First-principles data

Formula, Space group, Method, Formation energy [eV per atom]
tetragonal YFe2Si2, "I4/mmm, tetragonal", DFT-PBEsol, -0.7
hexagonal TcRu3, "P6_3/mmc, hexagonal", DFT (r2SCAN), -0.1